Simulation summary

CCSD(T)//ωB97X-D3(BJ) predicts that gaseous SiF3(OSiMe3) (name: trifluoro(trimethylsiloxy)silane) (remark: not checked against measurements; the ion is at best metastable; a dipole-bound anion wouldn't show in this basis) has an adiabatic electron affinity of -0.78 eV.
ωB97M-V//ωB97X-D3(BJ) predicts that gaseous HfCl4(NCMe) (name: (acetonitrile)tetrachlorohafnium) (remark: not checked against measurements; the ion may have a lower form) has an adiabatic electron affinity (the anion is rearranged) of 1.29 eV.
r²SCAN-D4//ωB97X-D3(BJ) predicts that gaseous AuCl3 (name: gold trichloride) has an adiabatic electron affinity of 4.36 eV.